According to RPBE, C bound to a monovacancy in Co (No. 194) (FM, C coordinated by 5 Co) has a d_min(C-Co) of 1.84 angstrom and an off-center displacement of C from the vacancy at the nearest ideal Co site of 1.56 angstrom.